Simulation summary

Within PBEsol, adsorbed atomic O on the (111) surface of Cu (space group Fm-3m) (unreconstructed, with the A step (close-packed, with a square microfacet), on the vicinal (557) surface with terraces 12.4 Å wide, one O per 7.6 Å of step, with O at the step, bonded to 2 Cu of the step's edge and 2 Cu of the step's foot) (remark: not checked against measurements) is found to have an energy relative to its best terrace site of -0.17 eV.